Simulation summary

Compound, Space group, Method, Remark, ΔE_mix vs. I-4m2 SnGeO4 and I-4m2 HfGeO4 [meV atom⁻¹]
SnHfGe2O8, "C222, No. 21", WC, doubtful: it includes the strain energy of another functional's geometry, 4.716